Within RPBE//r2SCAN+rVV10, the etch step (*O)3Si(CH3) + HCl(g) → (*O)2SiCl(CH3) + *OH (HCl breaking the Si-O back bond) on amorphous SiO2 slab with 4.1 Si-bound CH3 groups per nm² of surface (at the Si that starts bonded to O at 1.62, O at 1.64, O at 1.67 and C at 1.85 Å, whose 1.62 Å bond breaks, 1.45 nm² cell) (remark: r2SCAN+rVV10 missed its lab check on barriers; a higher saddle may lie on the way; may include the release of crowding strain; one patch of a glass that a learned potential made; one site of one small amorphous model; the saddle covers only part of the step) is found to have an activation energy Ea with respect to the adsorbed reactant state of 1.29 eV, a saddle-point energy relative to the separated-reactant asymptote of 1.25 eV and an Ea,rev of 0.51 eV.
Within RPBE-D3//r2SCAN+rVV10, EtCOOH adsorbed on bare Ge(100), with buckled dimers (p(2×2)) (coverage 0.78 per nm², intact) (remark: the same calculation in r2SCAN+rVV10 missed its lab check) is found to have an Ead (negative values indicate attraction to the surface) of -0.63 eV.